## IrNi5 [P-62m], neutral iridium vacancy, supercell of 36 atoms, under iridium-rich conditions
PET-OMat-S (machine-learned potential) results
defect formation enthalpy ΔHf: 1.79 eV

## Sr2Cu3ZnSn4 [P-4m2], neutral tin vacancy (site 1 of 3), supercell size: 30 atoms, reference: pure elements
PET-OMat-S (machine-learned potential) results
defect formation enthalpy ΔHf: 1.22 eV